Q: What does PBE+D3(BJ) give for a (110)-oriented surface of chalcopyrite AgGaS$_{2}$ in I$\bar{4}$2d, tetragonal (10.2 Å film)?
A: The electron affinity is 4.36 eV.

Q: What does r2SCAN give for a substitutional As impurity at the Sn site in NaCl-type SnSb (1 in 16)?
A: The lattice parameter a is 6.135 angstrom, the average distance from the dopant site to its 6 nearest neighbors is 3.009 angstrom and the volumetric strain based on volume per atom is -0.153 %.

Q: What does PBEsol give for the neutral F vacancy (site 3 of 4) in a sheet of barium lead tin fluoride (BaPbSn$_{2}$F$_{8}$) (24-atom cell)?
A: The net magnetic moment of the simulation cell (spin only) is 1 μB and the maximum site-projected spin moment is 0.392 μB.

Task: estimate the r2SCAN result for a neutral S interstitial in monoclinic zinc sulfide (ZnS) in Cm, monoclinic (30-atom cell, Zn-rich).
Answer: formation enthalpy 4.47 eV